Computed values

1. delta′-NbN (P63/mmc), (10-10) surface, 7.7 Å film: PBEsol mean nearest-neighbour distance 2.138 Å, film thickness (nucleus to nucleus) 6.406 Å, minimum distance between any two atoms 2.111 Å
2. beta-NaFeO2-type MgSiN2, (100) surface plane, d_slab = 8.0 Å: PBE mean nearest-neighbour distance 1.772 Å, film thickness (nucleus to nucleus) 6.392 Å, minimum distance between any two atoms 1.651 Å
3. RhPb2 (I4/mcm), (101) surface plane, d_slab = 8.8 Å: r²SCAN mean nearest-neighbour distance 2.779 Å, film thickness (nucleus to nucleus) 7.263 Å, minimum distance between any two atoms 2.684 Å
4. Pb3C2Ge (P3m1), (11-20) surface plane, d_slab = 8.0 Å: PBE mean nearest-neighbour distance 2.323 Å, film thickness (nucleus to nucleus) 6.692 Å, minimum distance between any two atoms 2.229 Å
5. HfSi (P63/mmc), (10-10) surface plane, d_slab = 9.6 Å: PBEsol mean nearest-neighbour distance 2.653 Å, film thickness (nucleus to nucleus) 8.244 Å, minimum distance between any two atoms 2.643 Å
6. ZrTaN2 (C2/m), (010) surface, 6.1 Å film: PBEsol mean nearest-neighbour distance 2.094 Å, film thickness (nucleus to nucleus) 4.691 Å, minimum distance between any two atoms 1.998 Å
7. HfSn2Te4SSe, two-dimensional crystal: PBE mean nearest-neighbour distance 2.751 Å, separation of the outermost nuclei along the surface normal 3.630 Å, unit cell dimension a 3.850 Å, lattice constant b 21.51 Å, mean S–neighbor distance (3 nearest neighbors) 2.639 Å, mean Te–neighbor distance (3 nearest neighbors) 2.963 Å
8. Al5P3As2 (R3m), (11-20) surface plane, d_slab = 7.9 Å: PBEsol mean nearest-neighbour distance 2.358 Å, film thickness (nucleus to nucleus) 6.586 Å, minimum distance between any two atoms 2.324 Å
9. CaV2O6 (C2/m), (110) surface plane, d_slab = 3.4 Å: PBEsol mean nearest-neighbour distance 1.752 Å, film thickness (nucleus to nucleus) 2.221 Å, minimum distance between any two atoms 1.658 Å
10. SnGeTe2 (P4/mmm), (110) surface, 6.1 Å film: PBEsol mean nearest-neighbour distance 2.779 Å, film thickness (nucleus to nucleus) 3.229 Å, minimum distance between any two atoms 2.677 Å
11. BiSb3SeSTe4, sheet: PBEsol mean nearest-neighbour distance 2.938 Å, separation of the outermost nuclei along the surface normal 7.025 Å, unit cell dimension a 4.158 Å, lattice constant b 7.220 Å, mean Se–neighbor distance (6 nearest neighbors) 2.981 Å, mean S–neighbor distance (6 nearest neighbors) 2.941 Å
12. Cu2Zn (I4/mmm), (100) surface plane, d_slab = 3.9 Å: PBEsol mean nearest-neighbour distance 2.487 Å, film thickness (nucleus to nucleus) 2.712 Å, minimum distance between any two atoms 2.443 Å
13. CuZnAsBr (R3m), two-dimensional crystal, 4-layer: PBE+D3(BJ) mean nearest-neighbour distance 2.420 Å, separation of the outermost nuclei along the surface normal 24.83 Å, average spacing between neighboring layers 7.001 Å
14. HfTaN2 (P-6m2), (11-20) surface plane, d_slab = 4.6 Å: PBE mean nearest-neighbour distance 2.047 Å, film thickness (nucleus to nucleus) 2.969 Å, minimum distance between any two atoms 1.984 Å
15. GaInAsBi (P3m1), (11-20) surface plane, d_slab = 6.5 Å: LDA mean nearest-neighbour distance 2.536 Å, film thickness (nucleus to nucleus) 4.969 Å, minimum distance between any two atoms 2.396 Å
16. In (Im-3m), (001) surface, 7.6 Å film: PBE mean nearest-neighbour distance 3.252 Å, film thickness (nucleus to nucleus) 5.568 Å, minimum distance between any two atoms 3.220 Å
17. ZrBrCl (P4/nmm), (100) surface plane, d_slab = 7.0 Å: PBE mean nearest-neighbour distance 2.606 Å, film thickness (nucleus to nucleus) 4.766 Å, minimum distance between any two atoms 2.392 Å
18. Ga2O3, (100) surface slab, around 12 angstroms thick, outermost gallium swapped out for aluminum: PBEsol mean nearest-neighbour distance 1.856 Å, separation of the outermost nuclei along the surface normal 9.873 Å, substituent–host nearest-neighbor distance in the film 1.810 Å
19. YCu, (110) surface slab, around 7 angstroms thick, outermost yttrium swapped out for zirconium: PBE mean nearest-neighbour distance 2.828 Å, separation of the outermost nuclei along the surface normal 4.525 Å, substituent–host nearest-neighbor distance in the film 2.801 Å
20. Nb2C (P-3m1), (10-10) surface plane, d_slab = 16.3 Å: PBE mean nearest-neighbour distance 2.172 Å, film thickness (nucleus to nucleus) 14.90 Å, minimum distance between any two atoms 2.102 Å
21. GaAlAsSb (P3m1), (11-20) surface plane, d_slab = 8.4 Å: PBEsol mean nearest-neighbour distance 2.492 Å, film thickness (nucleus to nucleus) 7.234 Å, minimum distance between any two atoms 2.423 Å
22. ScInO3 (R3c), (11-20) surface plane, d_slab = 10.8 Å: PBEsol mean nearest-neighbour distance 2.044 Å, film thickness (nucleus to nucleus) 10.03 Å, minimum distance between any two atoms 1.909 Å
23. IrNiGe2 (Pmn21), (100) surface, 7.3 Å film: PBE mean nearest-neighbour distance 2.401 Å, film thickness (nucleus to nucleus) 5.601 Å, minimum distance between any two atoms 2.357 Å
24. MnPtAs (F-43m), (110) surface plane, d_slab = 6.3 Å: PBEsol mean nearest-neighbour distance 2.524 Å, film thickness (nucleus to nucleus) 4.355 Å, minimum distance between any two atoms 2.474 Å
25. CoAgAl2 (P4/mmm), (110) surface, 4.0 Å film: PBEsol mean nearest-neighbour distance 2.504 Å, film thickness (nucleus to nucleus) 2.136 Å, minimum distance between any two atoms 2.405 Å
26. HfVO4 (Pc), (010) surface plane, d_slab = 4.9 Å: PBE mean nearest-neighbour distance 1.880 Å, film thickness (nucleus to nucleus) 4.184 Å, minimum distance between any two atoms 1.788 Å
27. Fe3Si (Fm-3m), (110) surface, 5.9 Å film: PBEsol mean nearest-neighbour distance 2.391 Å, film thickness (nucleus to nucleus) 3.988 Å, minimum distance between any two atoms 2.377 Å
28. Fe2AsI (P4mm), two-dimensional crystal, 1L nanosheet: rev-vdW-DF2 mean nearest-neighbour distance 2.496 Å, separation of the outermost nuclei along the surface normal 3.689 Å, unit cell dimension a 3.560 Å
29. Al4PAs2Sb (R3m), (11-20) surface plane, d_slab = 8.1 Å: PBEsol mean nearest-neighbour distance 2.434 Å, film thickness (nucleus to nucleus) 7.333 Å, minimum distance between any two atoms 2.327 Å
30. Ca2N (R-3m), (11-20) surface plane, d_slab = 8.9 Å: r²SCAN mean nearest-neighbour distance 2.287 Å, film thickness (nucleus to nucleus) 7.113 Å, minimum distance between any two atoms 2.202 Å
31. MnPd4Zn (P21/m), (010) surface plane, d_slab = 8.3 Å: PBE (remark: not the ground state) mean nearest-neighbour distance 2.590 Å, film thickness (nucleus to nucleus) 6.274 Å, minimum distance between any two atoms 2.544 Å
32. chalcopyrite CuAlTe2, (110) surface plane, d_slab = 8.6 Å: PBE mean nearest-neighbour distance 2.573 Å, film thickness (nucleus to nucleus) 7.266 Å, minimum distance between any two atoms 2.526 Å